{"compound": "C14H14O2S2", "space_group": "P-1, no. 2", "method": "r2SCAN+rVV10", "average C Bader charge [e]": 0.09, "average H Bader charge [e]": 0.06, "average O Bader charge [e]": -1.16, "average S Bader charge [e]": 0.09}
{"compound": "cesium platinum arsenide Cs5PtAs2", "space_group": "P63/mmc, no. 194", "method": "r2SCAN+rVV10", "average Cs Bader charge [e]": 0.66, "average Pt Bader charge [e]": -0.88, "average As Bader charge [e]": -1.21}
{"compound": "C20H12N4S2Se2", "space_group": "P21/c", "method": "r2SCAN+rVV10", "average C Bader charge [e]": 0.07, "average H Bader charge [e]": 0.06, "average N Bader charge [e]": -1.17, "average Se Bader charge [e]": 1.03, "average S Bader charge [e]": 0.21}
{"compound": "RbBrCl", "space_group": "I4/mmm, no. 139", "method": "r2SCAN+rVV10", "average Rb Bader charge [e]": 0.86, "average Br Bader charge [e]": -0.15, "average Cl Bader charge [e]": -0.71}
{"compound": "copper scandium selenide CuSc2Se4", "space_group": "Fd-3m, no. 227", "method": "DFT (r2SCAN)", "average Cu Bader charge [e]": 0.56, "average Sc Bader charge [e]": 1.78, "average Se Bader charge [e]": -1.03}
{"compound": "lithium gallium iridium oxide Li4GaIrO6", "space_group": "C2, no. 5", "method": "DFT (r2SCAN)", "average Li Bader charge [e]": 0.90, "average Ga Bader charge [e]": 1.95, "average Ir Bader charge [e]": 1.98, "average O Bader charge [e]": -1.26}
{"compound": "TlPbGeTe3", "space_group": "P21/m, no. 11", "method": "r2SCAN+rVV10", "average Tl Bader charge [e]": 0.47, "average Pb Bader charge [e]": 0.72, "average Ge Bader charge [e]": 0.34, "average Te Bader charge [e]": -0.51}
{"compound": "silver hafnium fluoride Ag7Hf6F31", "space_group": "R-3, no. 148", "method": "DFT (r2SCAN)", "average Ag Bader charge [e]": 0.83, "average Hf Bader charge [e]": 2.95, "average F Bader charge [e]": -0.76}
{"compound": "AgMgPO4", "space_group": "I-4, no. 82", "method": "DFT (r2SCAN)", "average Ag Bader charge [e]": 0.70, "average Mg Bader charge [e]": 1.77, "average P Bader charge [e]": 3.88, "average O Bader charge [e]": -1.59}
{"compound": "Ir11Zn6B6", "space_group": "Pmmm", "method": "DFT (r2SCAN)", "average Ir Bader charge [e]": -0.48, "average Zn Bader charge [e]": 0.69, "average B Bader charge [e]": 0.20}
{"compound": "C13H12MnN8", "space_group": "P-1, no. 2", "method": "r2SCAN+rVV10", "average Mn Bader charge [e]": 1.53, "average C Bader charge [e]": 0.14, "average N Bader charge [e]": -0.54, "average H Bader charge [e]": 0.07}
{"compound": "NiGa2", "space_group": "Fm-3m", "method": "DFT (r2SCAN)", "average Ni Bader charge [e]": -0.65, "average Ga Bader charge [e]": 0.32}
{"compound": "Li2GeSiS4", "space_group": "Pmn21, no. 31", "method": "DFT (r2SCAN)", "average Li Bader charge [e]": 0.89, "average Ge Bader charge [e]": 0.92, "average Si Bader charge [e]": 2.68, "average S Bader charge [e]": -1.35}
{"compound": "dysprosium oxytelluride", "space_group": "I4/mmm, no. 139", "method": "DFT (r2SCAN)", "average Dy Bader charge [e]": 2.08, "average O Bader charge [e]": -1.40, "average Te Bader charge [e]": -1.35}
{"compound": "lanthanum nitride", "space_group": "Pmmn, no. 59", "method": "DFT (r2SCAN)", "average La Bader charge [e]": 1.81, "average N Bader charge [e]": -1.81}
{"compound": "lead uranium oxide Pb3UO6", "space_group": "Pnma, no. 62", "method": "DFT (r2SCAN)", "average Pb Bader charge [e]": 1.36, "average U Bader charge [e]": 2.98, "average O Bader charge [e]": -1.18}
{"compound": "MgSO3·6H2O", "space_group": "R3, no. 146", "method": "r2SCAN+rVV10", "average Mg Bader charge [e]": 1.78, "average H Bader charge [e]": 0.64, "average S Bader charge [e]": 2.60, "average O Bader charge [e]": -1.34}
{"compound": "scandium copper oxide Sc6Cu2O", "space_group": "P21/c, no. 14", "method": "DFT (r2SCAN)", "average Sc Bader charge [e]": 1.31, "average Cu Bader charge [e]": -2.81, "average O Bader charge [e]": -1.56}
{"compound": "ruthenium iridium oxide Ru7IrO16", "space_group": "Immm, no. 71", "method": "DFT (r2SCAN)", "average Ru Bader charge [e]": 1.88, "average Ir Bader charge [e]": 1.90, "average O Bader charge [e]": -0.94}
{"compound": "Ti-Au-Al compound Ti3Au4Al2", "space_group": "P-3m1, no. 164", "method": "DFT (r2SCAN)", "average Ti Bader charge [e]": 1.27, "average Au Bader charge [e]": -1.59, "average Al Bader charge [e]": 1.29}
{"compound": "sodium titanium selenide NaTiSe2", "space_group": "R-3m, no. 166", "method": "DFT (r2SCAN)", "average Na Bader charge [e]": 0.85, "average Ti Bader charge [e]": 1.63, "average Se Bader charge [e]": -1.24}
{"compound": "Zr-Cr-Fe compound ZrCrFe", "space_group": "C2/m, no. 12", "method": "DFT (r2SCAN)", "average Zr Bader charge [e]": 1.24, "average Cr Bader charge [e]": -0.32, "average Fe Bader charge [e]": -0.93}
{"compound": "nickel gold selenide NiAuSe4", "space_group": "P2/m, no. 10", "method": "DFT (r2SCAN)", "average Ni Bader charge [e]": 0.58, "average Au Bader charge [e]": 0.16, "average Se Bader charge [e]": -0.18}
{"compound": "strontium silver ruthenium oxide Sr2AgRuO6", "space_group": "R3, no. 146", "method": "DFT (r2SCAN)", "average Ag Bader charge [e]": 1.05, "average Sr Bader charge [e]": 1.64, "average Ru Bader charge [e]": 2.18, "average O Bader charge [e]": -1.08}